Simulation summary

ZnAg<sub>2</sub>SiSSe<sub>3</sub> (Cc, No. 9) by SCAN+rVV10 (remark: doubtful: it includes the strain energy of another functional's geometry) => energy per atom referenced to the Cm-ordered phase with 67% unlike pairs -8.525 meV/atom